r2SCAN meta-GGA gives the (110) surface of RuNi3Al4 (space group P4/mmm) (8.3 Å film) a surface energy σ of 1.9 J m⁻².
HSE06 hybrid DFT gives the (110) surface of SrCaAuAg (space group F-43m) (10.5 Å film) (remark: doubtful: it includes the strain energy of another functional's geometry) a surface energy σ of 0.5 J m⁻².
r2SCAN+D3(BJ) predicts that a Sr₂Rh(110) slab (space group Fm-3m) (10.2 Å thick) has a surface energy σ of 0.7 J m⁻².
r2SCAN+SOC predicts that a Ba₂MgBi₂(110) slab (space group Cmc2₁) (4.8 Å thick) (remark: doubtful: it includes the strain energy of another functional's geometry) has a surface energy σ of 0.5 J m⁻².
HSE06 hybrid DFT predicts that an Y₆AlTe₂(10-10) slab (space group P-62m) (21.3 Å thick) (remark: doubtful: it includes the strain energy of another functional's geometry) has a surface energy σ of 0.6 J m⁻².
DFT (PBEsol) gives a NbWMo₄(010) slab (space group Cmm2) (4.5 Å thick) a surface energy σ of 3.0 J m⁻².
HSE06 hybrid DFT predicts that the (110) surface of HfWO4 (space group I41md) (4.8 Å film) (remark: doubtful: it includes the strain energy of another functional's geometry) has a surface energy σ of 1.2 J m⁻².
DFT (PBEsol) gives a Hf₄ZrC₂N₃(100) slab (space group C2/m) (18.6 Å thick) a surface energy σ of 3.1 J m⁻².
r2SCAN meta-GGA predicts that the (010) surface of Ba2IrO3 (space group Immm) (8.0 Å film) has a surface energy σ of 1.0 J m⁻².
DFT (PBEsol) gives a LaNi₄Zn₂(101) slab (space group I4/mmm) (11.7 Å thick) a surface energy σ of 1.7 J m⁻².
MACE-MPA-0 (machine-learned potential) predicts that the (11-20) surface of WC-type HfS (space group P-6m2) (11.7 Å film) has a surface energy σ of 1.2 J m⁻².
PET-OMat-S (machine-learned potential) predicts that a Sc₄Rh₂CoPd(10-10) slab (space group R-3m) (3.9 Å thick) has a surface energy σ of 1.5 J m⁻².
r2SCAN meta-GGA gives the (001) surface of Cd2CuP2O8 (space group P-1) (6.5 Å film) a surface energy σ of 0.4 J m⁻².
r2SCAN meta-GGA predicts that the (11-20) surface of In3Te (space group R-3m) (8.2 Å film) has a surface energy σ of 0.3 J m⁻².
HSE06 hybrid DFT predicts that a RhCu₃Al₆(11-20) slab (space group P3m1) (4.1 Å thick) (remark: doubtful: it includes the strain energy of another functional's geometry) has a surface energy σ of 1.4 J m⁻².
r2SCAN meta-GGA gives a Zr₂PdH₂(100) slab (space group I4/mmm) (6.3 Å thick) a surface energy σ of 1.8 J m⁻².
r2SCAN meta-GGA predicts that the (0001) surface of MoZn3 (space group P63/mmc) (4.4 Å film) has a surface energy σ of 1.6 J m⁻².
r2SCAN+D3(BJ)+SOC predicts that a Zr₃NbGa₂C₂(11-20) slab (space group P3m1) (4.9 Å thick) (remark: doubtful: it includes the strain energy of another functional's geometry) has a surface energy σ of 2.4 J m⁻².
SevenNet-0 (machine-learned potential) predicts that a La₂AgCu(100) slab (space group Pmn2₁) (9.4 Å thick) has a surface energy σ of 0.6 J m⁻².
HSE06 hybrid DFT gives a ScRu₄Sn₆(001) slab (space group I-42m) (9.8 Å thick) (remark: doubtful: it includes the strain energy of another functional's geometry) a surface energy σ of 1.6 J m⁻².
SOGGA gives a Cr₂O₃(010) slab (space group Immm) (3.9 Å thick) (remark: not the ground state) a surface energy σ of 1.0 J m⁻².
PET-OMAD-S (machine-learned potential) predicts that a NbWMo₂(100) slab (space group Immm) (7.9 Å thick) has a surface energy σ of 3.6 J m⁻².
r2SCAN meta-GGA predicts that a zircon-type PrCrO₄(100) slab (7.2 Å thick) (remark: doubtful: it includes the strain energy of another functional's geometry) has a surface energy σ of 0.0 J m⁻².
DFT (PBEsol) predicts that a zircon-type ScAsO₄(110) slab (7.1 Å thick) has a surface energy σ of 0.8 J m⁻².